Calculated properties

formula & symmetry & system & functional & remark & result \\
\hline
Pb(111) on C(111) (diamond structure) & - & - & r²SCAN+rVV10 & - & interface distance d$_{int}$ 3.02 Å \\
film of Ru(0001) on SiO$_2$(111) (α-cristobalite type) & - & - & r²SCAN+rVV10 with HSE06 band edges & - & n-type barrier height 4.62 eV \\
stannite Ag$_2$CdGeSe$_4$ & - & - & GW (G₀W₀@HSE06) & - & calculated lowest direct bandgap 1.31 eV; calculated band gap including spin-orbit coupling 1.24 eV; calculated SOC-corrected minimum direct gap 1.24 eV \\
orthorhombic Ba$_2$Nb$_2$O$_7$ & Cmc2$_1$ & F-for-O substitution, on the 4a site, fractional coordinates 0, 0.3, 0.21 & r²SCAN with HSE06 band edges & further charges may be stable & donor ionization energy (0/+) 0.69 eV \\
tetragonal SrPt$_2$CuAl & I-4m2 & - & r²SCAN & - & zz component of the Pt electric-field-gradient tensor in its principal axis system -17.5 ×10²¹ V/m²; Pt-site field-gradient asymmetry parameter 0.43 \\
cubic cobalt mononitride & F-43m & - & r²SCAN with spin–orbit coupling & - & m$_{orb}$(Co) for M ∥ a 0.033 μ_B \\
Sr2PdAu & P21/m & - & r²SCAN & - & zz component of the Au electric-field-gradient tensor in its principal axis system 18.3 ×10²¹ V/m²; Au-site field-gradient asymmetry parameter 0.44 \\
monoclinic Ba$_4$IrPd & C2/c & - & r²SCAN+rVV10 & - & nearest-neighbour Ba–Ir distance 2.86 Å; nearest-neighbour Ba–Pd distance 3.07 Å \\